Calculations on ordered Ge₀.₇₅Si₀.₂₅ (#156) with DFT-PBEsol yield a volume of 22.0 Å³/atom.
With PET-OMat-S+D3(BJ) (machine-learned potential), we obtain for ScSbO₄ (#65) a volume of 12.0 Å³/atom.